Simulation summary

Calculations on MoIrPt2 in Pmm2 with r2SCAN yield an absorption of a small sphere in water (400 to 700 nm) of 6.8 μm²/μm³ and an absorption of a small sphere in water (700 to 1350 nm) of 2.7 μm²/μm³. Calculations on Nb2VGe2 in P4/mbm with r2SCAN yield an absorption of a small sphere in water (400 to 700 nm) of 14 μm²/μm³ and an absorption of a small sphere in water (700 to 1350 nm) of 4.7 μm²/μm³. With r2SCAN, we obtain for HfTiN2 in I41/amd an absorption of a small sphere in water (400 to 700 nm) of 51 μm²/μm³ and an absorption of a small sphere in water (700 to 1350 nm) of 1.3 μm²/μm³. With r2SCAN, we obtain for HfNi6Ge4 in P-6m2 an absorption of a small sphere in water (400 to 700 nm) of 14 μm²/μm³ and an absorption of a small sphere in water (700 to 1350 nm) of 4.9 μm²/μm³. Calculations on La3NiPt2Zn3 in P-62m with r2SCAN yield an absorption of a small sphere in water (400 to 700 nm) of 21 μm²/μm³ and an absorption of a small sphere in water (700 to 1350 nm) of 5.3 μm²/μm³. Calculations on Sc2Cu4Ga3Al in P-4m2 with r2SCAN yield an absorption of a small sphere in water (400 to 700 nm) of 19 μm²/μm³ and an absorption of a small sphere in water (700 to 1350 nm) of 5.4 μm²/μm³. With r2SCAN, we obtain for Ca3Au9Sb2 in Immm an absorption of a small sphere in water (400 to 700 nm) of 22 μm²/μm³ and an absorption of a small sphere in water (700 to 1350 nm) of 4.4 μm²/μm³. Calculations on Ca2Cu7Zn in P-4m2 with r2SCAN yield an absorption of a small sphere in water (400 to 700 nm) of 28 μm²/μm³ and an absorption of a small sphere in water (700 to 1350 nm) of 2.6 μm²/μm³.